{"formula": "ScGa2N3", "sg": "Cmc21", "xc": "HSE06 hybrid DFT", "computed min. direct gap [eV]": 3.717}
{"formula": "NaScS2 (11-20) surface", "sg": "R-3m, rhombohedral", "case": "5.6 Å film", "xc": "DFT-LDA", "computed min. direct gap [eV]": 1.251}
{"formula": "Rb3HCl2 (10-10) surface", "sg": "P-3m1, trigonal", "case": "11.7 Å film", "xc": "HSE12", "computed min. direct gap [eV]": 3.777}
{"formula": "Sr2AgBi (110) surface", "sg": "Fm-3m, cubic", "case": "11.2 Å film", "xc": "HSE12s", "computed min. direct gap [eV]": 0.460}
{"formula": "In8TeS2Se5", "sg": "Pm, monoclinic", "case": "atomically thin sheet, 1 layer", "xc": "BEEF-vdW", "computed min. direct gap [eV]": 1.519}
{"formula": "NiYb", "sg": "Pnma", "case": "(010) surface, 5.8 Å film", "xc": "HSE06 hybrid DFT", "computed min. direct gap [eV]": 0.236}
{"formula": "lapieite (CuNiSbS3)", "case": "(010) facet, 11.1 Å film", "xc": "HISS", "computed min. direct gap [eV]": 1.686}
{"formula": "Sn2O3", "sg": "R-3", "case": "sheet, 1 layer", "xc": "sX-LDA", "computed min. direct gap [eV]": 3.864}
{"formula": "CaBi2O4", "sg": "Fdd2", "case": "(110) surface, 8.2 Å film", "xc": "HSE06 hybrid DFT", "computed min. direct gap [eV]": 2.671}
{"formula": "Cd2HgSSe2", "sg": "Cmc21", "case": "(100) surface, 12.8 Å film", "xc": "HSE06 hybrid DFT", "computed min. direct gap [eV]": 1.836}
{"formula": "Ga2SiS (110) surface", "sg": "I-42d, tetragonal", "case": "5.9 Å film", "xc": "HSE06 hybrid DFT", "computed min. direct gap [eV]": 0.827}
{"formula": "MgCdS2 (110) surface", "sg": "Pmc21, orthorhombic", "case": "14.1 Å film", "xc": "HSE06 hybrid DFT", "computed min. direct gap [eV]": 3.229}